DFT results

- amorphous In-Ga-O with In:Ga = 3:1, O atom (bonded to 4 In at 2.07 to 2.43 Å), quenched structure 3, no defects: LAK on r²SCAN geometries (remark: such values missed their lab check; a learned potential made the glass) ¹⁷O quadrupole coupling C_Q (eQV_zz/h) -2.24 MHz
- monoclinic hafnium oxide in P2_1/c, no. 14, Cu replacing Hf: HSE06 (remark: the carriers may be the host's own; a charge may not be stable; this method missed its lab check) most positive stable charge state 3 e
- the reaction SiF* → F* + Si* on Si-terminated C49-TiSi2(021) (axes a < c < b): RPBE//rev-vdW-DF2 (remark: not checked against measurements) surface reaction energy ΔE, each adsorbate in its own cell 0.35 eV
- freestanding MgO thin film with (210) surfaces and 16 cation layers derived from the Fm-3m rocksalt structure, 2×1 supercell, 2 H2O adsorbed on each surface per 39 Å² cell: r²SCAN+rVV10 (remark: not checked against measurements; sensitive to the arrangement of H; the k-mesh can miss a band edge) bulk-referenced electron affinity (average of the two surfaces) -0.66 eV
- MoO(C2H5)Cl2(a) → MoOCl2(a) + C2H5(a) on the molybdenum (110) surface: RPBE//rev-vdW-DF2 (remark: the saddle is mainly another motion than the bond's breaking; further bonds break past the saddle) forward activation barrier from the adsorbed reactant 0.41 eV
- aqueous conversion of [Au(H2O)2]⁺ and C6H5N3 into [Au(C6H5N3)(H2O)]⁺ and H2O, ligand, in any protonation state: benzotriazole: ωB97M-V/C-PCM//B3LYP-D4 with no outer waters (remark: the same calculation in ωB97M-V/SMD missed its lab check) log10 of the association constant at 25 °C 10.8
- Zn0.67Mg0.33O (wurtzite, [V_O] = 2.08% of O sites, uncompensated), fully relaxed, single Zn32Mg16O47 SQS: LDA (remark: the same calculation in r2SCAN+rVV10 missed its lab check) ε_xx^∞ (x ⊥ c) 4.09, extraordinary component of the high-frequency dielectric tensor, E ∥ c 4.18
- Si substituting for Ti at the coincidence interface of C54 TiSi2(001) with two sheets of graphene, substituting for Ti 1.6 Å from the interface plane, one antisite atom per 0.59 nm², matched at 1:4 surface cells, rotated by 0.1°, graphene strained by -2.8% and -3.4%, with a the shortest axis and c the longest: r²SCAN+rVV10 (remark: not checked against measurements; an idealized interface, with no sites tried inside the graphene) E_seg relative to a substitutional site in bulk TiSi2 (negative if bound) -2.25 eV
- a-InGaZnO (In:Ga:Zn = 5:1:6) with one O atom replaced by N, O position with first-shell Zn at 2.02, 2.03 Å and In at 2.17, 2.19 Å in the undefected host, E_F at the CB minimum, (1/2)N2 and (1/2)O2 as energy references: HSE06 (remark: a learned potential made the glass; not checked against measurements, and a related check on crystals missed; one site in one model) E_form, charge state +1 5.07 eV, E_form, charge state -1 4.36 eV
- W(110) (clean surface), SiH2I2 adsorbed on a full inhibitor layer of (dimethylamino)trimethylsilane (bound by SiMe3(NMe2) → SiC5H14N* + ½ H2; 2.0 per nm²), 1.48 nm² supercell: optB88-vdW//r²SCAN+rVV10 (remark: not checked against measurements) molecular adsorption energy, E(surface + molecule) − E(surface) − E(molecule) -0.56 eV
- tetragonal (P42/nmc) ZrO2 with Y on 12.5% of the cation sites and Mo on 6.25% of the cation sites, stress-free, one quasi-random Zr26Y4Mo2O64 cell: r²SCAN+rVV10 ECN(Y) 7.6, mean bond length around Y 2.305 Å, ECN(Zr) 6.7, mean bond length around Zr 2.158 Å, ECN(Mo) 4.2, mean bond length around Mo 1.812 Å
- disilicon dinitride oxide in Cmc2_1, no. 36, Ti interstitial defect: HSE06 (remark: a lower state may be missing; this method missed its lab check on levels) full width at half maximum of the emission band at 300 K for hole capture at charge +1 0.63 eV